Computed values

At the r2SCAN on r2SCAN+rVV10 geometries level, a surface Si atom (bonded to 4 O; 2.1 Å below the surface's top heavy atom; one of 2 alike) of non-crystalline SiO$_2$ carrying 4.1 Si-CH$_3$ terminations per nm² of surface (remark: one small patch, and a learned potential made the glass) shows an atoms-in-molecules (AIM) charge on Si in the ground state of 3.22 e, a final-state partial charge on Si from Bader analysis, including the charge of the core hole of 3.48 e and an initial-state ΔBE(Si 2p3/2) range across like atoms (max − min) of 0.08 eV.
At the r2SCAN on r2SCAN+rVV10 geometries level, a surface Si atom (bonded to H and 2 Si, and to S of the adsorbate; 0.1 Å above the adsorbate-free surface's top heavy atom) beside reacted SO2 (inserted into a surface Si-Si bond) on (2×1)-reconstructed Si(100) surface with each dimer atom capped by one H (coverage 0.85 per nm²) (remark: other products may be lower) shows an atoms-in-molecules (AIM) charge on Si in the ground state of 1.04 e and a final-state partial charge on Si from Bader analysis, including the charge of the core hole of -0.27 e.